Calculated properties

silicon, Te(Si)-Au(Si), charge 0, spin 1/2, about Cs symmetry, nucleus: Si with 4 Si at 2.36 to 2.37 Å, 3.81 Å from the atom with the most spin, mean of 2 alike | r²SCAN on HSE06 geometries | net spin on the atom (in its Voronoi cell): 0.039 electrons
hexagonal boron nitride, V(B)-Si(B), at the measured lattice, charge -1, spin 1/2, about C1 symmetry, nucleus: Si with 4 N at 1.64 to 1.92 Å, part of the defect, 4.01 Å from the atom with the most spin | PBEsol on HSE06 geometries | net spin on the atom (in its Voronoi cell): 0.003 electrons
α-alumina, Zr(Al)-Zr(Al), charge -1, spin 1/2, about Ci symmetry, nucleus: Zr with 6 O at 2.07 to 2.23 Å, part of the defect and with the most spin, mean of 2 alike | DD-PBE0 on HSE06 geometries | net spin on the atom (in its Voronoi cell): 0.335 electrons
bixbyite indium oxide (Ia-3, #206), Zn(In)-Ti(In), charge +1, spin 1/2, on the In site with 6 O at a mean 2.19 Å and the In site with 6 O at a mean 2.19 Å, about C1 symmetry, nucleus: Ti with 6 O at 1.88 to 2.16 Å, part of the defect, 5.7 Å from the atom with the most spin | HSE06 (remark: a lower, rearranged state exists) | net spin on the atom (in its Voronoi cell): 0.000 electrons
gallium phosphide, V(P)-Si(Ga), charge +1, spin 1/2, about Cs symmetry, nucleus: P with 1 Si at 2.29 Å and 3 Ga at 2.39 Å, 2.29 Å from the atom with the most spin, mean of 2 alike | PBEsol on HSE06 geometries (remark: this charge is never the stable one) | net spin on the atom (in its Voronoi cell): 0.049 electrons
monoclinic HfO2 (P21/c), Lu on Hf's site next to Lu on Hf's site, charge -1, spin 1/2, about C1 symmetry, nucleus: Lu with 7 O at 2.16 to 2.29 Å, part of the defect, 2.23 Å from the atom with the most spin | PBEsol on HSE06 geometries (remark: this charge is never the stable one) | net spin on the atom (in its Voronoi cell): 0.011 electrons
hexagonal La2O3 (P-3m1), Ge on La's site, charge 0, spin 1/2, about C3v symmetry, nucleus: La with 7 O at 2.35 to 2.67 Å, 3.48 Å from the atom with the most spin, mean of 3 alike | r²SCAN on HSE06 geometries (remark: this charge is never the stable one) | net spin on the atom (in its Voronoi cell): 0.006 electrons
gallium arsenide, V(As)-C(As), charge +1, spin 1/2, about Cs symmetry, nucleus: Ga with 1 C at 1.98 Å and 2 As at 2.46 Å, 4.74 Å from the atom with the most spin | DD-PBE0 on HSE06 geometries (remark: this charge is never the stable one) | net spin on the atom (in its Voronoi cell): 0.036 electrons
cubic yttrium oxide, N(O)-Ca(Y), charge +2, spin 1, on the Y site with 6 O at a mean 2.28 Å, about C1 symmetry, nucleus: Y with 5 O at 2.16 to 2.31 Å and 1 N at 2.70 Å, 2.7 Å from the atom with the most spin | HSE06 | net spin on the atom (in its Voronoi cell): 0.012 electrons | net s spin on the atom (in its PAW sphere): 0.001 electrons | net p spin on the atom (in its PAW sphere): 0.008 electrons | net d spin on the atom (in its PAW sphere): 0.005 electrons | net f spin on the atom (in its PAW sphere): 0.002 electrons
wurtzite GaN (P63mc), Al on Ga's site next to Mn on Ga's site, charge 0, spin 2, about Cs symmetry, nucleus: Ga with 4 N at 1.95 Å, 3.18 Å from the atom with the most spin, mean of 2 alike | HSE06 | net spin on the atom (in its Voronoi cell): 0.009 electrons | net s spin on the atom (in its PAW sphere): 0.003 electrons | net p spin on the atom (in its PAW sphere): 0.004 electrons | net d spin on the atom (in its PAW sphere): 0.002 electrons
rutile germanium dioxide, Co(Ge), charge 0, spin 1/2, about D2h symmetry, nucleus: Co with 6 O at 1.87 Å, part of the defect and with the most spin | HSE06 | net spin on the atom (in its Voronoi cell): 1.005 electrons | net s spin on the atom (in its PAW sphere): 0.005 electrons | net p spin on the atom (in its PAW sphere): 0.013 electrons | net d spin on the atom (in its PAW sphere): 0.981 electrons
4H-silicon carbide, P(C)-Mg(Si), 4H polytype, charge 0, spin 1/2, on the quasi-cubic site of C and the quasi-cubic site of Si, about Cs symmetry, nucleus: Si with 4 C at 1.85 to 1.89 Å, 1.85 Å from the atom with the most spin, mean of 2 alike | DD-PBE0 on HSE06 geometries | net spin on the atom (in its Voronoi cell): 0.002 electrons
m-zirconia, Mo(Zr), charge 0, spin 1, about C1 symmetry, nucleus: Zr with 7 O at 2.06 to 2.26 Å, 3.45 Å from the atom with the most spin | HSE06 | net spin on the atom (in its Voronoi cell): 0.004 electrons | net s spin on the atom (in its PAW sphere): 0.001 electrons | net d spin on the atom (in its PAW sphere): 0.002 electrons
rutile tin dioxide (P42/mnm, #136), Zn(Sn)-Ga(Sn), charge -2, spin 1/2, about Cs symmetry, nucleus: Sn with 6 O at 1.99 to 2.11 Å, 3.71 Å from the atom with the most spin | r²SCAN on HSE06 geometries | net spin on the atom (in its Voronoi cell): 0.000 electrons
carbon (Fd-3m, #227), V(C)-Be(C), charge -2, spin 1, about C3v symmetry, nucleus: C with 3 C at 1.51 to 1.52 Å, with the most spin, mean of 3 alike | r²SCAN on HSE06 geometries | net spin on the atom (in its Voronoi cell): 0.481 electrons
alpha-quartz SiO2 (P3221), Hf on Si's site next to Zr on Si's site, charge +1, spin 1/2, about C1 symmetry, nucleus: Si with 4 O at 1.61 Å, 4.21 Å from the atom with the most spin | HSE06 | net spin on the atom (in its Voronoi cell): 0.000 electrons
magnesium oxide, Pd(Mg), charge 0, spin 1, about Oh symmetry, nucleus: Pd with 6 O at 2.20 Å, part of the defect and with the most spin | PBEsol on HSE06 geometries | net spin on the atom (in its Voronoi cell): 1.227 electrons
HfSiO4 (I41/amd), Si on Hf's site next to a vacancy of O, charge +1, spin 1/2, about Cs symmetry, nucleus: Si with 3 O at 1.62 to 1.63 Å, with the most spin | DD-PBE0 on HSE06 geometries (remark: this charge is never the stable one) | net spin on the atom (in its Voronoi cell): 0.593 electrons
beta-silicon nitride, O(N)-Hf(Si), charge 0, spin 1/2, on the N site with 3 Si at a mean 1.73 Å, about Cs symmetry, nucleus: Si with 1 O at 1.70 Å and 3 N at 1.70 to 1.71 Å, 3.29 Å from the atom with the most spin | PBEsol on HSE06 geometries (remark: this charge is never the stable one) | net spin on the atom (in its Voronoi cell): 0.005 electrons
wurtzite AlN (P63mc), C on N's site next to Ca on Al's site, charge -1, spin 1/2, about C3v symmetry, nucleus: Al with 4 N at 1.87 to 1.89 Å, 4.16 Å from the atom with the most spin, mean of 6 alike | r²SCAN on HSE06 geometries | net spin on the atom (in its Voronoi cell): 0.003 electrons
germanium, Mn(i), at the measured lattice, charge +1, spin 2, about C3v symmetry, nucleus: Ge with 4 Ge at 2.44 to 2.45 Å, 6.32 Å from the atom with the most spin, mean of 6 alike | HSE06 | net spin on the atom (in its Voronoi cell): -0.003 electrons | net s spin on the atom (in its PAW sphere): -0.001 electrons
zincblende GeSi (F-43m, #216), Co(i), an ordered alloy, charge +1, spin 1, about Td symmetry, nucleus: Si with 4 Ge at 2.40 to 2.44 Å and 1 Co at 2.45 Å, 2.45 Å from the atom with the most spin, mean of 4 alike | PBEsol on HSE06 geometries | net spin on the atom (in its Voronoi cell): 0.039 electrons